Calculated properties

Compound, Space group, Theory, Formation energy from the elements [eV atom⁻¹]
ordered InTe0.5Se0.5, #99, optB88-vdW, -0.40
Al2Cu2Pt, #156, r2SCAN, -0.49
Cs3KTe2, P-4m2, r²SCAN-L, -1.17
Ag2InAu, #123, PBEsol, -0.03